{"compound": "Ga6Mn2Sc3", "space_group": "Pnma, #62", "method": "DFT-r2SCAN", "largest on-site spin moment (sphere-integrated) [μ_B]": 3.52, "altermagnetic stabilisation energy, min E_other − min E_AM [meV per magnetic atom]": -17}
{"compound": "BaCrS2", "space_group": "P4/nmm, #129", "method": "DFT-r2SCAN", "largest on-site spin moment (sphere-integrated) [μ_B]": 3.31}
{"compound": "Ag2Cl4Mn", "space_group": "I-42m, #121", "method": "r2SCAN+U+rVV10", "largest on-site spin moment (sphere-integrated) [μ_B]": 4.34}
{"compound": "perovskite manganese(II) titanate", "lab value": "MnTiO3 (trigonal, R-3): ordered moment = 4.55 μB (for Mn, 4.2 K)", "method": "r2SCAN+U", "largest on-site spin moment (sphere-integrated) [μ_B]": 4.18, "splitting between spin-up and spin-down bands averaged over the top 1 eV of filled states [eV]": 0.033, "mean spin-splitting energy over the first 1 eV of the unoccupied bands [eV]": 0.017, "altermagnetic stabilisation energy, min E_other − min E_AM [meV per magnetic atom]": 0.5}
{"compound": "Cs2F12MgPd3", "space_group": "R-3m, #166", "method": "DFT-r2SCAN", "largest on-site spin moment (sphere-integrated) [μ_B]": 0.96}
{"compound": "Cm2B4O9", "space_group": "P-1, #2", "method": "DFT-r2SCAN", "largest on-site spin moment (sphere-integrated) [μ_B]": 6.45}
{"compound": "Al3Sc2V", "space_group": "R-3m, #166", "method": "DFT-r2SCAN", "largest on-site spin moment (sphere-integrated) [μ_B]": 2.13}
{"compound": "AsCa2FeO6", "space_group": "P4mm, #99", "method": "r2SCAN+U", "largest on-site spin moment (sphere-integrated) [μ_B]": 3.77}